Calculated properties

[rev-vdW-DF2] the reaction Rh(C2H4)2(Cp)* + H* → Rh(C2H4)2* + CpH* on Rh(211) (remark: this method puts whole depositions too far uphill; a pose with a barely broken bond is lower): reaction energy for separately adsorbed reactants and products = -1.34 eV
[RPBE//rev-vdW-DF2] the reaction cyclo[CCCH(O)CHCHCH]* → CCHCHCHCH(C)O* on Ru(10-15): reaction barrier measured from the adsorbed reactant = 0.67 eV
[r2SCAN+rVV10//rev-vdW-DF2] cyclo[CH₂CH₂CH₂CHCH] surface species on nickel (111) (remark: the same calculation in rev-vdW-DF2 missed its lab check on binding energies): harmonic ΔG_ads at 200 °C, 10 Pa = -0.07 eV, harmonic ΔG_ads at 300 °C, 10 Pa = 0.20 eV, harmonic ΔG_ads at 400 °C, 10 Pa = 0.46 eV
[r2SCAN+rVV10] 3-hexyne adsorbed on hydroxylated anatase TiO2(001), with 4.7 terminal OH per nm², coverage 0.78 per nm², intact (remark: the real surface's reconstruction is left out): surface deformation energy = 0.04 eV, ΔE_def of the adsorbate = 0.00 eV, interaction energy of the deformed adsorbate and surface = -0.78 eV, nonlocal dispersion contribution to the adsorption energy = -0.32 eV
[HSE] β-N₄Si₃, (B(Si)–B(Si)) defect complex, charge -1, spin 1/2, about Cs symmetry, nucleus: N with 1 B at 1.59 Å and 2 Si at 1.73 Å, 2.65 Å from the atom with the most spin, mean of 2 alike: nitrogen-14 hyperfine interaction tensor eigenvalue closest to zero = 2.09 MHz, intermediate-magnitude principal value of the ¹⁴N hyperfine tensor = 2.13 MHz, A(¹⁴N) principal value (largest in magnitude) = 5.55 MHz, core-polarization contribution to the ¹⁴N isotropic hyperfine coupling constant = -0.90 MHz
[LAK on r2SCAN geometries] amorphous form of InGaZnO₄, O atom (bonded to 2 In, 1 Ga and 1 Zn; 3.47 Å from the defect) at an O vacancy holding two H (charge +2; as one H on metal and a hydroxyl; the missing O was bonded to 1 In, 1 Ga and 1 Zn; nearest metals Zn at 1.9 Å, Ga at 2.0 Å, In at 2.5 Å, Ga at 2.7 Å and Ga at 3.1 Å) (remark: such values missed their lab check; a learned potential made the glass): ¹⁷O C_Q = -2.78 MHz
[PBEsol on r2SCAN+rVV10 geometries] polar o-phase (Pca21) HfO₂ (011) film with 8 layers of metal ions and vacuum on both sides, P ∥ c, 1 H₂O(ads) per face and 1 H⁺ transferred (+ face → − face) per 37 Å² cell (remark: not checked against measurements; sensitive to the arrangement of H): ΔE_vac (P+ surface minus P− surface) = 0.26 eV
[HISS] V_O+2H complex in a-InGaZnO (In:Ga:Zn = 3:2:1), mean over sites, E_F = E_CBM, vs. ½O₂ and ½H₂ (remark: a learned potential made the glass; not checked against measurements): E_f (q = +2) = 3.35 eV, E_f (q = 0) = 4.16 eV
[HSE06 ΔSCF on r2SCAN+rVV10 geometries] low-cristobalite SiO₂ (101) facet carrying trimethylsilyloxy groups at 2.4/nm² and OH at 2.4/nm², C atom (in C4H8O; bonded to H, O and C, and to C of the surface) of reacted butanal (turned into C5H11O (with CH3 from the slab, on Si)), 0.61 nm⁻² coverage (remark: not checked against measurements; one of several forms of this termination; other products may be lower): core-level C 1s binding-energy shift (relative to C bonded to H, O and C in gaseous butanal) = -2.65 eV
[PBEsol + dilute-defect thermodynamics] AlRh (#221), Al(Rh) center (remark: not checked against measurements): Arrhenius formation energy at 300 °C at exact stoichiometry = 3.09 eV, apparent activation energy of defect formation at 300 °C for a 0.2 at.% Al excess = 1.23 eV, apparent activation energy of defect formation at 300 °C for a 0.2 at.% Rh excess = 5.01 eV
[r²SCAN] Cu (Fm-3m), H migration by the interstitial mechanism, path: the lowest for long-range travel: migration energy barrier = 0.36 eV
[PBEsol on r2SCAN geometries] Si(111) with an on-top H monolayer (one per top Si) in which Cl replaces H at an areal density of 5.2 nm⁻², recoil ejection of SiCl from the surface, SiCl with 3 Si-Si bonds to the surface given a translational kick straight out along the normal, its Si starting 2.07 Å under the highest atom, in a 1.15 nm² cell at 0 K (remark: the same calculation in r2SCAN missed its lab check on differences between elements' cohesive energies): frozen-fragment dissociation energy for loss of neutral SiCl = 6.03 eV
[r2SCAN+rVV10//rev-vdW-DF2] SiHCl2 adsorbed on Ni-terminated δ-Ni2Si(100) (axes b < a < c) (remark: the same calculation in rev-vdW-DF2 missed its lab check): ΔE_form with HCl, SiH₄ and H₂ gases as the energy reference = -3.76 eV
[r2SCAN-D4//ωB97X-D3(BJ)] gas-phase ion-pair formation e⁻ + GeH3(NHtBu) → GeH3⁻ + NHtBu⁺ (rearranged) + e⁻ (remark: not checked against measurements): thermochemical threshold E_th(0 K) = 6.49 eV
[r2SCAN-D4//PBE0-D3(BJ)] the gas-phase reaction W(NtBu)2(OtBu)2 → W(NtBu)2(OH)(OtBu) + Me2C=CH2 (remark: not checked against measurements): reaction enthalpy ΔH_r at T = 298 K = 77.6 kJ mol⁻¹
[optB88-vdW on rev-vdW-DF2 geometries] bare W(110), ordered monolayer of the phosphonic acid C12H11O3P (R-PO(OH)2 → RPO3H* + ½ H2, R = biphenyl-4-yl) (remark: this kind of calculation missed its lab check): packing density with the lowest energy per molecule among 3.54, 4.04 and 4.72 = 4.72 molecules/nm²
[r2SCAN+rVV10//rev-vdW-DF2] surface reaction CH₂NH₂_ads → CHNH₂_ads + H_ads on single-crystal Co(0001) (remark: the same calculation in rev-vdW-DF2 missed its lab check): reaction barrier measured from the adsorbed reactant = 0.71 eV
[transition-state theory on HSE06-D3(BJ)//r2SCAN+rVV10] hydroxylated (0001) surface of α-Al₂O₃ with a bridging OH density of 15.3 nm⁻², reaction O-H* + MoF6 → O-MoF5* + HF (first ligand exchange), A = 1.37 nm² per surface cell (remark: r2SCAN+rVV10 missed its lab check on barriers): log10 k_int (k_int in s⁻¹, from an intermediate) at 100 °C = 11.8
[r2SCAN+rVV10] centrosymmetric orthorhombic (Pbcn) Hf₀.₅Zr₀.₅O₂ with Ge dopants on 37.5% of the metal sites, σ = 0, single SQS configuration, Ge₁₂Hf₁₀Zr₁₀O₆₄ (remark: not checked against measurements): minimum pseudocubic lattice parameter = 4.834 angstrom, intermediate pseudocubic lattice parameter = 4.965 angstrom, largest pseudocubic lattice parameter = 5.351 angstrom
[r2SCAN+rVV10] wz-GaN with a cation-site Y concentration of 8.33%, (0001)-oriented film at +3% biaxial strain, single Ga₄₄Y₄N₄₈ special quasirandom structure: Q_Bader(Ga), mean = 1.64 e, Q_Bader(Y), mean = 2.02 e, Q_Bader(N), mean = -1.67 e
[LAK + Boltzmann transport with a constant mean free path] Be₂Ta₃ (#127), after r2SCAN structural relaxation (remark: not checked against measurements): Δρ_⊥/ρ_0 (orbital, averaged over three axes, Bλ = 100 T·nm) = 0.79 %, Δρ_⊥/ρ_0 (orbital, averaged over three axes, Bλ = 1000 T·nm) = 26 %, longitudinal Lorentz-force magnetoresistance Δρ/ρ_0 (three-axis mean, B × mean free path = 100 T nm) = 0.28 %, longitudinal Lorentz-force magnetoresistance Δρ/ρ_0 (three-axis mean, B × mean free path = 1000 T nm) = 7.3 %
[r2SCAN+rVV10] fluorinated beta-Ga₂O₃(010), 11.6 F/nm², reaction Ga* + 3 F* + H(Me2amd)(g) → Ga vacancy + GaF2(Me2amd)(g) + HF(g) (Me2amd = N,N'-dimethylacetamidinate) at a top Ga atom (originally bonded to 3 F and 2 O), surface area of 1.37 nm² per cell (remark: this method missed its lab check on which materials etch; the surface is metastable, as it has a lower form): energy of the overall reaction per atom removed = 4.23 eV
[ωB97M-V//ωB97X-D3(BJ)] gas-phase reaction MoOF4 + Si(OOH)(OSiH3)3 → Mo(OOSi(OSiH3)3)(OH)F4, second reactant: a molecular model of a hydroperoxide; surface modeled: silica (remark: another of the model's groups binds in the highest saddle, which may lie too low): Eckart tunnelling correction κ for the highest-energy TS at 100 °C = 4.2, Eckart tunnelling correction κ for the highest-energy TS at 200 °C = 2.3, Eckart tunnelling correction κ for the highest-energy TS at 300 °C = 1.7, Eckart tunnelling correction κ for the highest-energy TS at 400 °C = 1.5
[HSE06 (partly with r2SCAN force constants) + T-matrix and Boltzmann transport] 3C-CSi (#216), Nᵢ center, uncharged, spin magnetic moment 1 μ_B (remark: the same calculation in r2SCAN missed its lab check; leaves out scattering by the defect's spin or reorientation; may not be converged in the phonon mesh; from a small supercell, whose images affect the defect strongly): defect concentration n_d that lowers κ_L by 10% at 300 K = 3.7e+18 cm⁻³, defect concentration n_d that lowers κ_L by 50% at 300 K = 7.3e+19 cm⁻³
[ωB97M-V//r2SCAN+rVV10] AlN(101̄0) passivated with NH₂ on Al and H on N, one on each top-layer atom, reaction N-H* + MoO2Cl2 → N-MoO2Cl* + HCl (first ligand exchange), A = 0.93 nm² per surface cell (remark: r2SCAN+rVV10 missed its lab check on barriers; a lower path may exist): ΔE‡ (from the adsorbed state) = 0.87 eV, ΔE_TS with reactants at infinite separation as reference = -0.81 eV, energy barrier of the reverse surface reaction, from adsorbed products = 0.56 eV, overall reaction barrier, maximum energy rise from any state to a subsequent state, including product desorption = 1.42 eV
[HSE] wurtzite AlN alloyed with In and Y at 12.5% and 12.5% of the cation sites, respectively, σ = 0, single SQS configuration, Al₃₆In₆Y₆N₄₈ (remark: this method missed its lab check): computed band gap (counting any defect levels) = 3.92 eV
[RPBE ΔSCF on r2SCAN+rVV10 geometries] bare Ir(111) slab, surface Ir atom (bonded to 9 Ir, and to C of the adsorbate; 0.1 Å above the adsorbate-free surface's top heavy atom; one of 2 alike) beside intact adsorbed benzene, 0.98 nm⁻² coverage (remark: its lab check passed, but had no case like this): E_B(Ir 4f7/2) (E_F = 0, calibrated to one experimental line) = 60.42 eV, Ir 4f7/2 binding energy shift relative to the substrate peak = -0.39 eV
[ωB97M-V//ωB97X-D3(BJ)] the gas-phase dissociative ionization e⁻ + GaCl(OiPr) → GaCl⁺ + OiPr + 2 e⁻ (remark: not checked against measurements): thermochemical threshold E_th(0 K) = 11.37 eV
[r2SCAN+rVV10] polar orthorhombic (Pca21) HfO2 with Y on 6.25% of the cation sites and Nb on 6.25% of the cation sites, (001) film at -2% biaxial strain, one quasi-random Hf28Y2Nb2O64 cell: ECN of O = 3.4, mean bond length at O sites = 2.112 angstrom
[a collision-limit estimate on ωB97M(2)//PBE0-D3(BJ)] gas-phase reaction Ir(Me-amd)(CO)2 → Ir(Me-amd)(CO) + CO, Me-amd: N,N'-dimethylacetamidinato (remark: not checked against measurements): log10 of an upper bound on the high-pressure rate constant in s⁻¹ at 200 °C = -12.6, log10 of an upper bound on the high-pressure rate constant in s⁻¹ at 300 °C = -7.1, log10 of an upper bound on the high-pressure rate constant in s⁻¹ at 400 °C = -3.3
[LAK on r2SCAN geometries] amorphous Ga-Zn oxide (Ga:Zn = 1:5), Zn atom (bonded to 5 O; 3.62 Å from the defect) at an O vacancy holding one H (charge -1; as H on metal; the missing O was bonded to 4 Zn; nearest metals Zn at 1.7 Å, Zn at 2.1 Å, Zn at 2.2 Å, Zn at 2.7 Å and Ga at 3.1 Å) (remark: such values missed their lab check; a learned potential made the glass; it may ionize in a larger cell; metals trap two of the electrons, and in HSE06 such forms are almost never as stable as charge +1; the sign means little, as η is near 1): ⁶⁷Zn quadrupole coupling constant (C_Q) = 21.5 MHz
[LAK on r2SCAN geometries] amorphous InGaZnO_x (In/Ga/Zn molar ratio 5/1/6), O atom (bonded to 4 In; 3.94 Å from the defect) at interstitial H (charge +1; as a hydroxyl; nearest metals Zn at 2.2 Å, Zn at 2.3 Å, Zn at 2.4 Å, In at 2.8 Å and In at 2.9 Å) (remark: such values missed their lab check; a learned potential made the glass): ¹⁷O C_Q = 3.43 MHz